Simulation summary

Cs2BaCl4 (I4/mmm) by HLE16 (remark: doubtful) => average electron effective mass 1.25 mₑ
WCo (Pmma) by LDA+SOC => cell volume per atom 12.4 Å3/atom